DFT results

formula & symmetry & case & theory & result \\
\hline
silver copper oxide AgCuO2 & C2/m, No. 12 & S_O center, chemical potentials set by the host's decomposition products & r2SCAN with HSE06 band edges & defect formation enthalpy with the Fermi energy at midgap 6.34 eV \\
α-SnO & - & nearest-neighbor V_O–V_Sn pair & DFT-r2SCAN & E_bind ((V_O–V_Sn) (q = 0) formed from V_O (q = +2) + V_Sn (q = -2), isolated defects minus complex) 1.43 eV \\